At the DFT-r2SCAN level, decohesion at a (100) layer of interstitial hydrogen atoms in copper (#225) (1 H per 4 primitive in-plane unit cells (planar density 3.92 × 10¹⁴ cm⁻²), electrically neutral cell, fracture plane between layers initially 1.79 Å apart) shows a tensile stress across the cleavage plane when rigidly opened by 2.2 Å of 4.42 GPa.